Computed values

tetragonal Ga$_5$PtRh$_4$(110) surface (P4/mmm, No. 123), film thickness 4.1 Å by PBEsol → electron work function 4.87 eV
tetragonal Co$_2$Ti$_2$Y(100) surface (I4/mmm, No. 139), film thickness 12.3 Å by r²SCAN → calculated VBM–CBM gap 0.00 eV
rhombohedral PtTe (R$\bar{3}$m, No. 166), As-on-Te substitution, substitution level 1/14 by SG4 (remark: doubtful: it includes the strain energy of another functional's geometry) → energy of substitution 0.43 eV
rhombohedral ordered In$_{0.25}$Al$_{0.75}$P$_{0.75}$Sb$_{0.25}$(11$\bar{2}$0) surface (R3m, No. 160), film thickness 6.1 Å by r²SCAN+D3(BJ) → ionisation energy 5.32 eV
Rh8Sn (I4/mmm), (110) surface, 11.5 Å film by optB86b-vdW → electron work function 5.18 eV
rhombohedral Cs$_3$F$_6$Ga(11$\bar{2}$0) surface (R$\bar{3}$, No. 148), film thickness 10.1 Å by HISS+SOC (remark: doubtful: the cells may differ in a second way, such as a distortion that only some of them made, so their differences needn't come from the stated change) → ionisation energy 9.37 eV
tetragonal Co$_2$Fe$_2$Ni(100) surface (I4mm, No. 107), film thickness 6.1 Å by PBEsol → mean distance to the closest neighbouring atom 2.380 angstrom, slab thickness d between the centres of the outermost atoms 4.902 angstrom, smallest interatomic separation 2.302 angstrom
rhombohedral I$_3$Ni (R$\bar{3}$, No. 148) by r²SCAN+rVV10 → spin polarization near E$_F$ 86.19 %, largest local spin magnetic moment μ$_{spin}$ 0.987 μ_B
Ti3AgTe6 (R-3) by r²SCAN → electronic density of states near the Fermi level (within about 0.2 eV) 0.542 states/eV per atom
orthorhombic Hf$_4$IrZn$_3$ (Pmmm, No. 47), neutral vacant Hf site (next to 6 Hf, 4 Ir and 4 Zn), supercell size: 32 atoms by r²SCAN → average outward breathing displacement of the defect's nearest neighbours -0.013 angstrom, maximum atomic displacement in the host lattice 0.361 angstrom
tetragonal AlPt$_5$Sn (P4/mmm, No. 123), neutral H interstitial, supercell size: 28 atoms by v2-sregTM → electronic density of states near the Fermi level (within about 0.4 eV) 0.392 states/eV per atom
monoclinic C$_2$Hf$_2$N$_3$Nb$_3$(100) surface (C2/m, No. 12), film thickness 13.8 Å by r²SCAN+SOC (remark: doubtful: it includes the strain energy of another functional's geometry) → surface formation energy 3.70 J/m^2